r2SCAN meta-GGA run on MgZr3As (space group Pm-3m) finished: formation energy = -0.13 eV/atom
v2-sregTM run on In4NPAs2 (space group R3m), +2% uniaxial strain along [1-100] finished: density of states within about 0.2 eV of the Fermi level = 0.083 states/eV per atom
GGA-PBEsol run on Ti2SnO6 (space group P-31m) finished: mean electron effective mass = 0.77 m_e
GGA-PBEsol run on VRhZn (space group P4/nmm), (001) biaxial strain, ε = -2% finished: lowest optical phonon at the zone centre (negative if imaginary) = 88.84 cm⁻¹
r2SCAN meta-GGA run on ZnGa2GeN4 (space group I-42m), +1.5% biaxial strain in the (001) plane finished: lattice constant a = 4.599 Å, lattice constant c = 8.730 Å, density = 5.998 g/cm³, mean distance to the nearest neighbour = 1.916 Å, shortest distance from N to its first shell of neighbours = 1.872 Å, longest distance from N to its first shell of neighbours = 2.049 Å
GGA-PBEsol run on Ca3SeTe2 (space group P-3m1) finished: lowest optical phonon at the zone centre (negative if imaginary) = 75.17 cm⁻¹, mean electronic relative permittivity = 6.669, long-wavelength refractive index (mean over directions) = 2.583, birefringence (extraordinary less ordinary index) = -0.015
AM05 run on RbF2 (space group I4/mmm), [100] axis strained uniaxially by +1% finished: volume = 19.5 Å³/atom
GGA-PBEsol run on Hg5S4Se (space group I4/mmm) finished: lowest optical phonon at the zone centre (negative if imaginary) = 28.79 cm⁻¹
HISS run on SrNiP (space group P-6m2), in the SrPtP lattice (remark: doubtful) finished: net magnetic moment = 0.06 μB/atom
r2SCAN meta-GGA run on Al4PAs2Sb (space group P-42m), +2.4% uniaxial strain along [110], other dimensions held finished: energy relative to the unstrained cell = 5.638 meV/atom, uniaxial stress, positive in tension = 3.116 GPa
mTASK run on TaIrGe (space group F-43m) finished: mean electron effective mass = 0.28 m_e
DFT-LDA run on ScHf3Zr2 (space group P-62m) finished: density of states within about 0.2 eV of the Fermi level = 0.717 states/eV per atom
r2SCAN meta-GGA run on YScAg2 (space group P4/mmm), in the YScCu2 lattice finished: mean distance to the nearest neighbour = 2.857 Å, mean distance from the Ag site to its 13 nearest neighbours = 3.051 Å
MACE-MPA-0 (machine-learned potential) run on NbTaCo (space group Imma) finished: lowest optical phonon at the zone centre (negative if imaginary) = 44.26 cm⁻¹
HSE06 hybrid DFT run on LaScInN3 (space group Imm2), in the YScInN3 lattice finished: mean distance to the nearest neighbour = 2.234 Å, mean distance from the La site to its 6 nearest neighbours = 2.422 Å
DFT-LDA run on Rh2Sn3Pb (space group Fmm2), under an applied pressure of 6 GPa finished: density of states within about 0.2 eV of the Fermi level = 0.405 states/eV per atom